When the Cr5B3 (001)/Au (111) interface, fit 3 is calculated with r2SCAN+rVV10, the ideal work of separation (W_sep) is 3.73 J/m², the shortest interfacial contact distance is 2.55 Å and the contact potential difference Φ(Cr5B3) − Φ(Au) is -0.703 eV.
We ran r2SCAN on the silver–copper interface and found that its interfacial energy is 0.433 J/m² and its W_sep is 2.04 J/m².
We ran r2SCAN+rVV10 with HSE06 band edges on Fm-3m Au(111) on R-3m B6As(0001) (remark: this method failed a lab check: a barrier's change between two metals on one substrate) and found that its n-type barrier height is 1.68 eV and its p-type barrier height is 1.71 eV.
We ran r2SCAN on As2 Cu1 Ga3 Se2 [P-4m2] and found that its ε_misfit on InP(001) (best match with symmetry retained) is 5.1 %, its minimum coincidence cell area A_min on InP(001) for misfit up to 2% is 140 Å², its misfit strain for the best simple symmetry-preserving match to InP(001) is 5.1 % and its in-plane strain for the best simple epitaxial match to (001)-oriented InP is 5.1 %.
We ran r2SCAN+rVV10 on Pnma PtSi(100) on Imma BaAg2(011) and found that its ideal work of separation (W_sep) is 2.19 J/m², its shortest interfacial contact distance is 2.51 Å and its contact potential difference Φ(PtSi) − Φ(BaAg2) is 2.74 eV.
We ran r2SCAN+rVV10 with HSE06 band edges on Co2FeGa (110)/HfGeTe4 (010) (remark: this method failed a lab check: a barrier's change between two metals on one substrate) and found that its n-type barrier height is 0.746 eV and its p-type barrier height is -0.0945 eV.
We ran r2SCAN+rVV10 with HSE06 band edges on Ag (110)/AlN (11-20), fit 2 (remark: this method failed a lab check: a barrier's change between two metals on one substrate) and found that its n-type barrier height is 2.76 eV and its p-type barrier height is 2.89 eV.
When HfTe3 (10-1)/CeO2 (110) is calculated with r2SCAN+rVV10 with HSE06 band edges (remark: this method failed a lab check: a barrier's change between two metals on one substrate), the n-type barrier height is 0.835 eV and the p-type barrier height is 2.64 eV.